Calculated properties

With rev-vdW-DF2, we obtain for the dissociation of adsorbed CH3CC into adsorbed CH2CC and H on Mo(110) (remark: this method missed its lab check) an energy barrier for the surface reaction from the adsorbed initial state of 0.70 eV.

Calculations on clean Al-terminated RuAl(100) surface (CsCl-type structure) (primitive surface mesh) with r²SCAN yield a first interlayer spacing relaxation (negative if contracted) of -17.9 %.

With PBEsol + transition-state theory with r²SCAN vibrations, we obtain for the Al surface vacancy on CsCl-structured RhAl(211) with mixed Al–Rh termination (bulk-truncated surface) (remark: the same calculation in r2SCAN missed its lab check on pure metals' adatoms; this ideal face wouldn't be stable in equilibrium) a log10 D_defect (cm²/s) at 300 °C, ∥ [01-1] of -16.2, a decimal logarithm of the thickness-weighted surface mass diffusivity δD in cm³/s at 100 °C, [01-1] direction, in the stoichiometric crystal of -48.6, a decimal logarithm of the thickness-weighted surface mass diffusivity δD in cm³/s at 300 °C, [01-1] direction, in the stoichiometric crystal of -34.8 and a decimal logarithm of the thickness-weighted surface mass diffusivity δD in cm³/s at 400 °C, [01-1] direction, in the stoichiometric crystal of -31.0.

With CCSD(T)//ωB97X-D3(BJ), we obtain for the splitting of a free PbOF2 molecule into neutral PbOF and F fragments (remark: not checked against measurements) a ΔE_diss(0 K) of 2.38 eV.

With r²SCAN+rVV10, we obtain for Sb-doped zinc-blende GaN (4.17% of cations replaced) (unstressed, disorder represented by a single Ga46Sb2N48 quasirandom cell) (remark: not checked against measurements) a lattice parameter a of 4.519 angstrom.

Calculations on a 6-atom Mn cluster on monolayer MoS2 (unreacted with the surface) with rev-vdW-DF2 (remark: the same calculation in r2SCAN+rVV10 missed its lab check) yield an energy of the heaped or upright form less the flat-lying form of -1.10 eV.

With rev-vdW-DF2 on r²SCAN+rVV10 geometries, we obtain for one Ni atom on free-standing monolayer GaSe with one Se vacancy in the upper face (remark: not checked against measurements; a trap on the path costs more to leave; from below, a trap on the path costs more to leave) a crossing barrier from the upper face to the lower face, with the landed adatom as initial state of 1.26 eV and an Ea for penetration of the sheet from below, from the landing site of 0.20 eV.

Calculations on oxygen vacancy in 3:2:1 amorphous In-Ga-Zn oxide (In:Ga:Zn cation ratio) (S2 (174-atom structural model)) with DD-PBE0 + transition-state theory with r²SCAN prefactors (remark: a learned potential made the glass; not checked against measurements; the highest saddle's energy is only estimated; corrected for the glass's own relaxation) yield a trap-limited defect diffusivity at 100 °C as log10(D in cm²/s), EF at the CBM, trapping in charge state 0 of -30.3, a trap-limited defect diffusivity at 200 °C as log10(D in cm²/s), EF at the CBM, trapping in charge state 0 of -23.8, a trap-limited defect diffusivity at 300 °C as log10(D in cm²/s), EF at the CBM, trapping in charge state 0 of -19.6 and a trap-limited defect diffusivity at 400 °C as log10(D in cm²/s), EF at the CBM, trapping in charge state 0 of -16.6.

Calculations on a free-standing (101) film of 6 cation layers cut from tetragonal (P42/nmc) HfO2 (indexed on a 3.6 × 3.6 × 5.2 Å cell, bare, doped with 2 Al for Hf and 1 O vacancy per 45 Å² cell, dopants in the outermost cation layer) with LDA on r²SCAN+rVV10 geometries (remark: the same calculation in r2SCAN+rVV10 missed its lab check; the doped film is only metastable; the doped film is only metastable with the dopants in the middle) yield an E(Al in the given layer) − E(Al at the film center) of -0.508 eV per Al.

With PBE0-D3(BJ)//ωB97X-D3(BJ), we obtain for the gas-phase dissociative ionization e⁻ + HfCl3(NEt2) → HfCl3⁺ + NEt2 + 2 e⁻ (remark: not checked against measurements) a thermochemical threshold at 0 K of 11.86 eV.

Calculations on the reaction Ga(GeH3)Cl2(g) + e⁻ → GaCl2⁺(g) + GeH3(g) + 2e⁻ with B2GP-PLYP-D3(BJ)//ωB97X-D3(BJ) (remark: not checked against measurements) yield a thermochemical threshold at 0 K of 11.00 eV.

With transition-state theory on r²SCAN+rVV10 with RPBE's prefactor, we obtain for one Cu atom adsorbed on the Co(0001) slab with an applied equibiaxial tensile strain of 1.5% (remark: not checked against measurements; only a scale, as the barrier is under 3 kT) a hopping rate per path in the easiest direction at 25 °C of 1.1e+11 s⁻¹, a hopping rate per path in the easiest direction at 100 °C of 1.9e+11 s⁻¹, a hopping rate per path in the easiest direction at 250 °C of 3.6e+11 s⁻¹ and a hopping rate per path in the easiest direction at 400 °C of 5e+11 s⁻¹.

Calculations on the reaction O-Hf(C5H5)(NMe2)2* + H2 → O-HfH(C5H5)(NMe2)* + HNMe2 (co-reactant's ligand exchange; following O-H* + HfCp(NMe2)3 → O-Hf(C5H5)(NMe2)2* + HNMe2; the grafted Hf is bonded to one O of the surface) on α-cristobalite SiO2(101) with 4.9 single silanols per nm² (1.63 nm² cell) with r²SCAN+rVV10 (remark: this method missed its lab check on barriers; a lower path may exist) yield an activation energy from the adsorbed state of 1.04 eV and a transition state energy with respect to the isolated reactants of 0.99 eV.

With ωB97X-D3(BJ), we obtain for gaseous GeCl3(NiPr2)⁻ (doublet, anion of: trichloro(diisopropylamino)germane) a zero-point energy correction of 5.421 eV.

With HSE06-D3//r²SCAN+rVV10, we obtain for TaCl5/a-HfO2 with 6.7 surface OH groups per nm² (undissociated, 0.84 molecules/nm²) (remark: not checked against measurements; one small patch, and a learned potential made the glass; a bond of the surface opens) an adsorption energy E_ads (negative = exothermic) of -2.56 eV.

Calculations on N2H4* → NH2NH* + H* on acac-precovered Rh(111) (1.9 acac/nm²) (1.57 nm² cell, acac: acetylacetonate) with harmonic transition-state theory on r²SCAN+rVV10//rev-vdW-DF2 (remark: the same calculation in rev-vdW-DF2 missed its lab check on clean surfaces' barriers; the barrier may be too high, as the path starts above the reactants' lowest state; the slab's lower magnetic state isn't used) yield a decadic logarithm of the forward rate coefficient in s⁻¹ at 200 °C of 1.2, a decadic logarithm of the forward rate coefficient in s⁻¹ at 300 °C of 3.4, a decadic logarithm of the forward rate coefficient in s⁻¹ at 400 °C of 5.0 and a common logarithm of the rate constant of the back reaction in s⁻¹ per site, at 300 °C and unit coverages of 3.1.